TiWMo2Se4Te4 (Cm) / vdW-DF (remark: doubtful: it includes the strain energy of another functional's geometry) / energy of formation -0.38 eV per atom
AsPRh (P1), neutral missing P atom (V_P) (site 2 of 2), 36-atom cell, from the pure elements / r2SCAN / defect formation energy 3.07 eV
Ga5In2P3Sb4 (P1) / LDA / computed gap between filled and empty levels 0.000 eV
Ni3PdSe6 (R3), neutral missing Ni atom (V_Ni) (site 2 of 3), 30-atom cell, from the pure elements / HSE06 (remark: doubtful: it includes the strain energy of another functional's geometry) / defect formation energy 1.60 eV
TiFe4Au (F-43m), neutral Au vacancy, 24-atom cell / PBEsol (remark: doubtful) / density of states within about 0.4 eV of the Fermi level 1.051 states/eV per atom / spin polarisation near the Fermi level -18.34 % / net spin moment of the cell 25.61 μB / largest spin moment on one atom 1.887 μB
ordered CaCuAs0.5Sb0.5 (P-6m2) / MACE-MPA-0 (machine-learned potential) / lowest optical phonon at the zone centre (negative if imaginary) 55.21 cm⁻¹
Co3IrLa2 (R-3m) / r²SCAN+rVV10 / energy of formation -0.09 eV per atom
Mn3RuS6 (R-3), neutral missing Mn atom (V_Mn) (site 2 of 2), 30-atom cell, from the pure elements / PBEsol (remark: not the ground state) / defect formation energy 1.98 eV
layered LiNbO2, Si substituting for O (Si_O), 1 in 16 / evGW@r²SCAN / computed widest gap near the Fermi level 1.176 eV / computed gap between filled and empty levels 0.588 eV
ordered Mg0.25Cd0.75Se (P-43m), P substituting for Se (P_Se), 1 in 16 / r²SCAN-L / computed widest gap near the Fermi level 1.297 eV / computed gap between filled and empty levels 0.000 eV
δ-AuSn (P63/mmc), Ag substituting for Au, 4.17% Ag / r2SCAN (remark: doubtful) / density of states within about 0.4 eV of the Fermi level 0.411 states/eV per atom
Hf4TaN4 (I4/m) / MACE-MPA-0 (machine-learned potential) / elastic constant C44 106.8 GPa / Poisson's ratio (Hill average) 0.304 / longitudinal speed of sound in a polycrystal 5.291 km/s / transverse speed of sound in a polycrystal 2.809 km/s / elastic Debye temperature 401.1 K